Simulation summary

Q: What does ωB97X-D3(BJ) give for the gas-phase reaction TiCl4 + cyclo[CH2SiH2CH2SiH2] → Ti(CH2SiH2CH2SiH2Cl)Cl3 (second reactant: a molecular model of a carbosilane ring of two Si; surface modeled: a low-k organosilicate) (remark: another of the model's groups binds in the highest saddle, which may lie too low)?
A: The entropy change from separated reactants to the transition state on the singlet potential energy surface at 298 K and 1 bar is -172.8 J/(mol K) and the zero-point energy correction to the activation enthalpy from separated reactants (singlet pathway) is 6.4 kJ mol⁻¹.

Q: What does DFT-r2SCAN give for an O atom (bonded to 3 In; 3.57 Å from the defect) at interstitial H (charge +1; as a hydroxyl; nearest metals Zn at 2.6 Å, Ga at 2.7 Å, In at 2.7 Å, Zn at 2.7 Å and Zn at 2.8 Å) in amorphous InGaZnO4 (cooled at 270 K/ps) (remark: not checked against measurements; a learned potential made the glass; without the cell's charged background, about 0.2 eV higher per unit of positive charge; with the core hole its sign may differ)?
A: The initial-state O 1s core-level binding energy shift relative to the O average in the defect-free film is -0.42 eV and the initial-state O 1s core-level binding energy shift relative to the same atom in the defect-free structure is -0.03 eV.

Task: estimate the harmonic transition-state theory on r²SCAN+rVV10//rev-vdW-DF2 result for the reaction CHCHCCH* → CHCHC* + CH* on Rh(211) (remark: the same calculation in rev-vdW-DF2 missed its lab check on barriers; the slab's lower magnetic state isn't used).
Answer: log10 of the forward rate constant in s⁻¹ at 200 °C 5.9, log10 of the forward rate constant in s⁻¹ at 300 °C 7.1, log10 of the forward rate constant in s⁻¹ at 400 °C 7.9 and log10 of the site-normalized backward rate constant in s⁻¹ at unit coverages, 300 °C 0.8

Q: What does rev-vdW-DF2 give for Mg substituting for one W atom at a depth of 4.4 Å in W(110) (remark: this method missed its lab check on pure metals)?
A: The substitutional energy of Mg at the W site (μ_Mg and μ_W from the pure solids) is 1.19 eV.

Task: estimate the harmonic transition-state theory on rev-vdW-DF2 result for Ru(acac)3(ad) → Ru(acac)2(ad) + acac(ad) at the ruthenium (10-11) surface (acac: acetylacetonate) (remark: this method missed its lab check on barriers; close to its periodic image, so may depend on the cell's size).
Answer: log10 of the forward rate constant in s⁻¹ at 200 °C 7.7, log10 of the forward rate constant in s⁻¹ at 300 °C 8.7 and log10 of the forward rate constant in s⁻¹ at 400 °C 9.4

Q: What does LAK on r²SCAN geometries give for an O atom (neighbours Ga at 1.90 Å (which has 3 O), Ga at 1.90 Å (5 O), Ga at 1.91 Å (4 O); H at 2.21 Å; 1.67 Å from the defect) at an O vacancy holding one H (charge -1; as H on metal; the missing O was bonded to 3 Ga; nearest metals Ga at 1.8 Å, Ga at 1.9 Å, Ga at 2.3 Å, Zn at 3.1 Å and Zn at 3.2 Å) in amorphous Ga-Zn oxide (Ga:Zn = 1:1) (remark: such values missed their lab check; a learned potential made the glass; metals trap two of the electrons, and in HSE06 such forms are almost never as stable as charge +1)?
A: The ¹⁷O quadrupolar coupling constant C_Q is 4.24 MHz and the ηQ is 0.83.

Task: estimate the HSE06 on r²SCAN+rVV10 geometries result for t-HfO2:Al (P42/nmc) with 6.25% Al on the cation sublattice and 1.56% charge-compensating V_O on the O sublattice (0% biaxial strain relative to the polar phase's (111) plane, lowest-energy orientation for this phase, one Hf30Al2O63 SQS cell) (remark: not checked against measurements; the tetragonal cell is distorted, and is tetragonal only on average).
Answer: highest occupied state relative to that of the polar Pca2_1 film (anion alignment) -0.07 eV and lowest unoccupied level relative to that of the polar Pca21 film, aligned at the anions 0.42 eV

Q: What does PBE0-D3(BJ)//ωB97X-D3(BJ) give for the gas-phase dissociative electron attachment e⁻ + GeCl(NMe2) → GeCl⁻ + NMe2 (remark: not checked against measurements)?
A: The thermochemical onset at 0 K is 1.89 eV.

Q: What does ωB97M-V//ωB97X-D3(BJ) give for the gas-phase dissociation Ga(CF3)2⁻ → Ga(CF3) + CF3⁻ (remark: not checked against measurements)?
A: The dissociation energy at 0 K is 2.15 eV.

Q: What does B3LYP-D4/C-PCM give for the first transition state in the aqueous cleavage of the Si-O bond of Si(OH)2F-OSiH3 (a cluster model of SiO2) by acid hydrolysis with H3O⁺ (2 further explicit waters, etchant at 1 mol/L, associative path; at this point: Si-O forms and H transfer)?
A: The Si-O bond distance (bond to the leaving group) is 1.737 Å, the magnitude of the imaginary vibrational frequency is 74 1/cm, the r(Si–O, forming) is 2.078 Å and the forming bond–leaving group bond angle is 178 degrees.

Q: What does rev-vdW-DF2 give for the CH3NH2/Ir(111) adsorption system?
A: The shortest N–Ir bond length between adsorbate and surface is 2.15 Å, the C–H bond length in the adsorbate is 1.10 Å, the C–N bond length in the adsorbate is 1.48 Å and the N–H bond length in the adsorbate is 1.03 Å.

Task: estimate the optB88-vdW//rev-vdW-DF2 result for SiHOH* → SiOH* + H* on the Si-terminated (10-11) surface of hexagonal MoSi2 (remark: the same calculation in rev-vdW-DF2 missed its lab check; the saddle has no imaginary mode on a rigid slab).
Answer: activation energy (Ea) relative to the adsorbed reactant state 0.29 eV

Q: What does DFT-PBEsol give for the Σ5 (430)/(100)[001] asymmetric tilt grain boundary in fluorite NiSi2 (remark: not checked against measurements)?
A: The grain-boundary energy, γGB is 1.018 J/m2.

Q: What does r²SCAN+rVV10 give for an S atom (bonded to O and 2 Cl) of gaseous thionyl chloride (SOCl2) (isolated gas-phase molecule)?
A: The internuclear distance of the sulfur-oxygen bond is 1.44 Å and the internuclear distance of the sulfur-chlorine bond is 2.09 Å.

Q: What does DFT-r2SCAN give for the substitutional W-P pair (both on Cu sites) in Cu (copper) (space group Fm-3m) (108-site supercell, pair separation 4.45 Å, lattice-site separation 4.37 Å, 2 common host neighbors)?
A: The V_rel(pair) − ΣV_rel(isolated defects) is 0.1 Å³, the max. displacement of a matrix atom is 0.05 Å, the Bader charge on W is 0.56 e, the shortest W-Cu interatomic distance is 2.56 Å, the off-center displacement of W is 0.02 Å and the Bader charge on P is -0.56 e.

Task: estimate the r²SCAN with a full core hole result for an O atom (neighbours Ga at 1.78 Å (which has 3 O), Zn at 1.96 Å (4 O), Zn at 2.02 Å (4 O); 3.41 Å from the defect) at an O vacancy (charge +2; the missing O was bonded to 1 In, 1 Ga and 2 Zn; nearest metals Zn at 2.4 Å, In at 2.5 Å, Zn at 2.7 Å, Zn at 2.9 Å and Ga at 3.0 Å) in amorphous oxide with a metal composition of In:Ga:Zn = 1:1:2 (broadened by 1 eV, energy scale aligned to the experimental peak of ZnO) (remark: such values missed their lab check; a learned potential made the glass; includes a lasting rearrangement of the glass).
Answer: photon energy at which the O K-edge absorption cross section first reaches 0.25 Mb 531.18 eV, absorption-weighted mean photon energy ⟨E⟩ at the O K edge from 528 to 548 eV 538.42 eV, photon energy of the 1st of 3 absorption maxima at the oxygen K edge 533.0 eV, energy position of oxygen K-edge XANES peak 2 of 3 536.7 eV and energy of the 3rd of 3 peaks in the O K-edge XAS spectrum 538.9 eV